## ThTc2Si2 (I4/mmm, No. 139)
DFT (r2SCAN) results
density: 9.04 g/cm³
energy above competing phases: -1 meV/atom
cohesive energy: 6.25 eV/atom
states at Fermi level: 0.89 per eV per atom

## ZnO
derived from HSE06, and from the study of doping limits (r2SCAN, against HSE06's band edges) results
span between the two doping limits: 4.35 eV

## V3CrIr4 (Cmmm, No. 65)
DFT (r2SCAN) results
net moment: 0.03 μB/atom

## Ba2InRuO6 (P-3m1, No. 164), (10-10)-oriented surface
DFT (r2SCAN) results
surface energy: 1.11 J/m2

## Cd2TeO5 (P21/c)
DFT (r2SCAN) results
volume: 12.8 Å³/atom

## LaVO4 (I41/a, No. 88), (001)-oriented surface
DFT (r2SCAN) results
remark: on (001), nearest to La and O
barrier to splitting adsorbed H2 in r2SCAN: 1.31 eV
barrier to splitting gaseous H2 in r2SCAN: 1.202 eV
transition-state energy for splitting H2 in r2SCAN: 1.20 eV

## La3AlSn3 (Cmcm, No. 63)
DFT (r2SCAN) results
shear modulus: 29 GPa
Young's modulus: 74 GPa

## Er2TeS2 (Immm, No. 71)
hybrid DFT (HSE06) results
remark: 4f levels left out
calculated band gap: 2.47 eV

## In2Ti2O7 (Fd-3m, No. 227)
hybrid DFT (HSE06) results
calculated least direct gap: 2.28 eV
density: 5.96 g/cm³
energy above competing phases: 126 meV/atom

## BiInSe (Pnma, No. 62), (100)-oriented surface, atoms: as cut
HSE06, as a correction to r2SCAN+rVV10 results
ionisation energy by HSE06: 5.07 eV
electron affinity by HSE06: 4.04 eV

## Gd3SbO7 (Cmcm, No. 63)
hybrid DFT (HSE06) results
calculated band gap: 4.63 eV

## Ba3LaIn4 (P4/mmm, No. 123)
DFT (r2SCAN) results
density: 5.70 g/cm³
energy above competing phases: 50 meV/atom
cohesive energy: 3.00 eV/atom
states at Fermi level: 0.44 per eV per atom